DFT results

BEEF-vdW on rev-vdW-DF2 geometries predicts that an ordered monolayer of the phosphonic acid C12H27O3P (R-PO(OH)2 → RPO3* + H2, R = dodecyl) on bare Ni(111) (3.21 molecules per nm², 1 per cell) (remark: not checked against measurements) has a ΔE_rxn per molecule (vs uncoated surface + gas, negative if favourable) of -1.05 eV and a work function of the bare surface of 5.28 eV.
r2SCAN+rVV10//rev-vdW-DF2 gives O adsorbed on the Si-terminated (112) surface of tetragonal WSi2 with 9.6 preadsorbed F atoms per nm² (1.24 nm² cell) (remark: the same calculation in rev-vdW-DF2 missed its lab check on clean surfaces; the surface itself rearranges; may include a further rebuilding of the surface) a formation energy referenced to gas-phase H2O and H2 of -1.55 eV and a coverage-induced change in adsorption energy from the clean surface (positive if weaker) of -0.48 eV.
PBEsol ΔSCF on r2SCAN+rVV10 geometries predicts that a Cl atom (bonded to In of the surface) of reacted Si2Cl6 (split into Cl5Si2 (on P) and Cl (on In)) on clean (110) surface of InP (coverage 0.68 per nm²) (remark: its lab check passed, but had no case like this; other products may be lower) has a BE(Cl 2p3/2) relative to E_vac of the surface prior to adsorption (single-line experimental calibration) of 202.64 eV.
HSE06 (relaxed in HSE06) + transition-state theory with r2SCAN prefactors predicts that interstitial N2 in amorphous Ga-Zn-O (Ga:Zn = 2:1) (mean over sites beside voids) (remark: a learned potential made the glass; not checked against measurements; a lower hop is often missed; one hop doesn't show how mobile it is) has a log10 of the lowest-barrier hop rate per second for N2 migration, charge 0, at 100 °C of -6.9, a log10 of the lowest-barrier hop rate per second for N2 migration, charge 0, at 250 °C of -1.4 and a log10 of the lowest-barrier hop rate per second for N2 migration, charge 0, at 400 °C of 1.6.